Computed values

With DFT-r2SCAN, we obtain for Pd2Ni2Zr2HfP4 (space group Pm, monoclinic) a Vzz(Hf) of 14.0 ×10²¹ V/m², an EFG asymmetry parameter η at the Hf site of 0.52, a Hf quadrupolar coupling constant CQ (absolute value) of 1145 MHz and a highest pure quadrupole resonance frequency of hafnium of 238 MHz. Calculations on Bi3AsO7 (space group C2221) with DFT-r2SCAN yield a Vzz(As) of 8.68 ×10²¹ V/m², an EFG asymmetry parameter η at the As site of 0.21, an As quadrupolar coupling constant CQ (absolute value) of 65.2 MHz and a highest pure quadrupole resonance frequency of arsenic of 32.9 MHz. Calculations on CaMo6Te8 (space group R-3) with r²SCAN+rVV10 yield a Vzz(Ca) of -2.57 ×10²¹ V/m², an EFG asymmetry parameter η at the Ca site of 0.00, a Ca quadrupolar coupling constant CQ (absolute value) of 2.53 MHz, a highest pure quadrupole resonance frequency of calcium of 0.542 MHz, a Vzz(Mo) of -3.41 ×10²¹ V/m² and an EFG asymmetry parameter η at the Mo site of 0.52. Calculations on PaPb2Cs3S6 (space group C2/m, monoclinic) with r²SCAN+rVV10 yield a Vzz(Pb) of -1.32 ×10²¹ V/m², an EFG asymmetry parameter η at the Pb site of 0.94, a Vzz(Pa) of 11.3 ×10²¹ V/m² and an EFG asymmetry parameter η at the Pa site of 0.23. With DFT-r2SCAN, we obtain for RhFeHf2 (space group P4/mmm, tetragonal) a Vzz(Hf) of -0.89 ×10²¹ V/m², an EFG asymmetry parameter η at the Hf site of 0.00, a Hf quadrupolar coupling constant CQ (absolute value) of 72.6 MHz, a highest pure quadrupole resonance frequency of hafnium of 15.6 MHz, a Vzz(Fe) of 1.82 ×10²¹ V/m² and an EFG asymmetry parameter η at the Fe site of 0.00. With DFT-r2SCAN, we obtain for Sc2CoCuC (space group P4/mmm) a Vzz(C) of -2.36 ×10²¹ V/m² and an EFG asymmetry parameter η at the C site of 0.00. With r²SCAN+rVV10, we obtain for MgLa3N (space group Pm-3m, cubic) a Vzz(La) of -28.5 ×10²¹ V/m², an EFG asymmetry parameter η at the La site of 0.00, a La quadrupolar coupling constant CQ (absolute value) of 142 MHz, a highest pure quadrupole resonance frequency of lanthanum of 30.4 MHz, a Vzz(Mg) of 0.00 ×10²¹ V/m² and a Vzz(N) of 0.00 ×10²¹ V/m². Calculations on Ba4Sn2O (space group P21/m) with DFT-r2SCAN yield a Vzz(O) of -0.69 ×10²¹ V/m², an EFG asymmetry parameter η at the O site of 0.21, an O quadrupolar coupling constant CQ (absolute value) of 0.425 MHz and a highest pure quadrupole resonance frequency of oxygen of 0.126 MHz. Calculations on Zn11AuLa (space group C2/m, monoclinic) with DFT-r2SCAN yield a Vzz(La) of 4.77 ×10²¹ V/m², an EFG asymmetry parameter η at the La site of 0.72, a La quadrupolar coupling constant CQ (absolute value) of 23.7 MHz and a highest pure quadrupole resonance frequency of lanthanum of 4.81 MHz. With DFT-r2SCAN, we obtain for MoSnMgO6 (space group P42nm, tetragonal) a Vzz(Mo) of -2.94 ×10²¹ V/m², an EFG asymmetry parameter η at the Mo site of 0.79, a Mo quadrupolar coupling constant CQ (absolute value) of 1.56 MHz and a highest pure quadrupole resonance frequency of molybdenum of 0.428 MHz. Calculations on CsRb2InAs2 (space group Ibam) with r²SCAN+rVV10 yield a Vzz(Cs) of -16.3 ×10²¹ V/m², an EFG asymmetry parameter η at the Cs site of 0.22, a Cs quadrupolar coupling constant CQ (absolute value) of 1.36 MHz, a highest pure quadrupole resonance frequency of cesium of 0.289 MHz, a Vzz(Rb) of -6.78 ×10²¹ V/m² and an EFG asymmetry parameter η at the Rb site of 0.57. With DFT-r2SCAN, we obtain for BaPd2Ga3 (space group Cmcm) a Vzz(Ba) of -10.8 ×10²¹ V/m², an EFG asymmetry parameter η at the Ba site of 0.44, a Ba quadrupolar coupling constant CQ (absolute value) of 61.5 MHz, a highest pure quadrupole resonance frequency of barium of 31.7 MHz, a Vzz(Pd) of -4.19 ×10²¹ V/m² and an EFG asymmetry parameter η at the Pd site of 0.60. Calculations on ZnZrF6 (space group R-3) with DFT-r2SCAN yield a Vzz(Zn) of -0.26 ×10²¹ V/m², an EFG asymmetry parameter η at the Zn site of 0.00, a Zn quadrupolar coupling constant CQ (absolute value) of 0.771 MHz, a highest pure quadrupole resonance frequency of zinc of 0.231 MHz, a Vzz(Zr) of -0.59 ×10²¹ V/m² and an EFG asymmetry parameter η at the Zr site of 0.00. With r²SCAN+rVV10, we obtain for Y5Bi4Te (space group Immm) a Vzz(Te) of 2.28 ×10²¹ V/m² and an EFG asymmetry parameter η at the Te site of 0.32. With r²SCAN+rVV10, we obtain for RuSb4 (space group C2/c, monoclinic) a Vzz(Ru) of 3.04 ×10²¹ V/m², an EFG asymmetry parameter η at the Ru site of 0.10, a Ru quadrupolar coupling constant CQ (absolute value) of 33.8 MHz and a highest pure quadrupole resonance frequency of ruthenium of 10.1 MHz. Calculations on Ga9Rh2La3 (space group Immm, orthorhombic) with DFT-r2SCAN yield a Vzz(Rh) of -1.19 ×10²¹ V/m² and an EFG asymmetry parameter η at the Rh site of 0.77. Calculations on InAu3Cu (space group Pmmn, orthorhombic) with DFT-r2SCAN yield a Vzz(Cu) of -2.37 ×10²¹ V/m², an EFG asymmetry parameter η at the Cu site of 0.21, a Cu quadrupolar coupling constant CQ (absolute value) of 12.6 MHz, a highest pure quadrupole resonance frequency of copper of 6.34 MHz, a Vzz(In) of -11.5 ×10²¹ V/m² and an EFG asymmetry parameter η at the In site of 0.65. Calculations on AlHf2ScC (space group P4/mmm, tetragonal) with DFT-r2SCAN yield a Vzz(Sc) of -9.90 ×10²¹ V/m², an EFG asymmetry parameter η at the Sc site of 0.00, a Sc quadrupolar coupling constant CQ (absolute value) of 52.7 MHz, a highest pure quadrupole resonance frequency of scandium of 11.3 MHz, a Vzz(Hf) of -62.5 ×10²¹ V/m² and an EFG asymmetry parameter η at the Hf site of 0.19. Calculations on Tl2GeSe3 (space group P-1, triclinic) with r²SCAN+rVV10 yield a Vzz(Ge) of -5.72 ×10²¹ V/m², an EFG asymmetry parameter η at the Ge site of 0.89, a Ge quadrupolar coupling constant CQ (absolute value) of 27.1 MHz and a highest pure quadrupole resonance frequency of germanium of 4.22 MHz. With DFT-r2SCAN, we obtain for ZnLa2 (space group Cmcm, orthorhombic) a Vzz(Zn) of 0.64 ×10²¹ V/m², an EFG asymmetry parameter η at the Zn site of 0.72, a Zn quadrupolar coupling constant CQ (absolute value) of 1.87 MHz and a highest pure quadrupole resonance frequency of zinc of 0.519 MHz. With DFT-r2SCAN, we obtain for K3LiAs2O7 (space group C2221) a Vzz(Li) of 0.066 ×10²¹ V/m², an EFG asymmetry parameter η at the Li site of 0.26, a Li quadrupolar coupling constant CQ (absolute value) of 0.064 MHz, a highest pure quadrupole resonance frequency of lithium of 0.032 MHz, a Vzz(As) of 14.7 ×10²¹ V/m² and an EFG asymmetry parameter η at the As site of 0.14. With DFT-r2SCAN, we obtain for K2CaTe2O6 (space group R-3m, rhombohedral) a Vzz(K) of -0.96 ×10²¹ V/m², an EFG asymmetry parameter η at the K site of 0.00, a K quadrupolar coupling constant CQ (absolute value) of 1.41 MHz, a highest pure quadrupole resonance frequency of potassium of 0.703 MHz, a Vzz(Ca) of -1.77 ×10²¹ V/m² and an EFG asymmetry parameter η at the Ca site of 0.00. Calculations on SnY3Rb3S8 (space group R-3m, rhombohedral) with r²SCAN+rVV10 yield a Vzz(Rb) of -7.24 ×10²¹ V/m², an EFG asymmetry parameter η at the Rb site of 0.35, a Rb quadrupolar coupling constant CQ (absolute value) of 23.4 MHz, a highest pure quadrupole resonance frequency of rubidium of 11.9 MHz, a Vzz(Y) of 3.67 ×10²¹ V/m² and an EFG asymmetry parameter η at the Y site of 0.03. Calculations on AlAg2F6 (space group P21/c, monoclinic) with DFT-r2SCAN yield a Vzz(Ag) of -9.87 ×10²¹ V/m², an EFG asymmetry parameter η at the Ag site of 0.39, a Vzz(Al) of 0.99 ×10²¹ V/m², an EFG asymmetry parameter η at the Al site of 0.35, an Al quadrupolar coupling constant CQ (absolute value) of 3.52 MHz and a highest pure quadrupole resonance frequency of aluminum of 1.03 MHz. With r²SCAN+rVV10, we obtain for SbPO2Cl6 (space group P21/c, monoclinic) a Vzz(Sb) of -11.9 ×10²¹ V/m², an EFG asymmetry parameter η at the Sb site of 0.42, a Sb quadrupolar coupling constant CQ (absolute value) of 156 MHz, a highest pure quadrupole resonance frequency of antimony of 45.5 MHz, a Vzz(P) of 3.24 ×10²¹ V/m² and an EFG asymmetry parameter η at the P site of 1. With DFT-r2SCAN, we obtain for ZnAu2S4O16 (space group Fdd2, orthorhombic) a Vzz(Zn) of -1.25 ×10²¹ V/m², an EFG asymmetry parameter η at the Zn site of 0.63, a Zn quadrupolar coupling constant CQ (absolute value) of 3.69 MHz and a highest pure quadrupole resonance frequency of zinc of 1.04 MHz. With DFT-r2SCAN, we obtain for Ti4InS8 (space group R-3m, rhombohedral) a Vzz(In) of -4.28 ×10²¹ V/m², an EFG asymmetry parameter η at the In site of 0.00, an In quadrupolar coupling constant CQ (absolute value) of 79.9 MHz and a highest pure quadrupole resonance frequency of indium of 13.3 MHz. Calculations on Cs3KMg2I8 (space group P-3m1) with r²SCAN+rVV10 yield a Vzz(K) of -0.73 ×10²¹ V/m², an EFG asymmetry parameter η at the K site of 0.00, a K quadrupolar coupling constant CQ (absolute value) of 1.06 MHz, a highest pure quadrupole resonance frequency of potassium of 0.532 MHz, a Vzz(Mg) of -1.00 ×10²¹ V/m² and an EFG asymmetry parameter η at the Mg site of 0.00. Calculations on Co8ZrYB2 (space group Cmmm, orthorhombic) with DFT-r2SCAN yield a Vzz(Y) of 4.53 ×10²¹ V/m², an EFG asymmetry parameter η at the Y site of 0.34, a Vzz(Zr) of 4.17 ×10²¹ V/m², an EFG asymmetry parameter η at the Zr site of 0.75, a Zr quadrupolar coupling constant CQ (absolute value) of 17.7 MHz and a highest pure quadrupole resonance frequency of zirconium of 4.89 MHz. Calculations on In7Cu5Sc (space group Imm2, orthorhombic) with DFT-r2SCAN yield a Vzz(Sc) of 0.50 ×10²¹ V/m², an EFG asymmetry parameter η at the Sc site of 0.74, a Sc quadrupolar coupling constant CQ (absolute value) of 2.68 MHz and a highest pure quadrupole resonance frequency of scandium of 0.540 MHz. With DFT-r2SCAN, we obtain for CaCuZnSi2 (space group I-4m2) a Vzz(Ca) of 0.68 ×10²¹ V/m², an EFG asymmetry parameter η at the Ca site of 0.00, a Ca quadrupolar coupling constant CQ (absolute value) of 0.668 MHz, a highest pure quadrupole resonance frequency of calcium of 0.143 MHz, a Vzz(Cu) of -1.83 ×10²¹ V/m² and an EFG asymmetry parameter η at the Cu site of 0.00. With DFT-r2SCAN, we obtain for YRu4P2 (space group P42/mnm) a Vzz(Y) of -5.51 ×10²¹ V/m², an EFG asymmetry parameter η at the Y site of 0.83, a Vzz(Ru) of -3.94 ×10²¹ V/m², an EFG asymmetry parameter η at the Ru site of 0.29, a Ru quadrupolar coupling constant CQ (absolute value) of 43.8 MHz and a highest pure quadrupole resonance frequency of ruthenium of 12.9 MHz.